First-principles data

compound & space group & case & method & remark & result \\
\hline
Ge1 Sc2 & P4/nmm & (001) surface plane, t_film = 7.4 Å & PBEsol & - & work function Φ 3.27 eV \\
Al4 N8 Sc3 Y1 & Cm & point defect V_{Al}^{0} (site 4 of 4), supercell of 48 atoms & PBEsol & doubtful & net μ_spin per cell 0.225 μ_B; maximum local spin moment 0.053 μ_B \\
AgPbSeF & P4/nmm & (101) surface, 11.2 Å film & MS1 & - & electron affinity (EA) 3.88 eV \\
Ba1 Co1 O1 S1 & P21/m & point defect Na_{Ba}, 1 in every 8 substituted & HSE06 & - & a-axis lattice constant 3.972 angstrom; lattice parameter b 6.086 angstrom; c-axis lattice parameter 6.719 angstrom; mean distance between the dopant and its 4 nearest neighbours 2.913 angstrom; change in cell volume per atom -0.347 % \\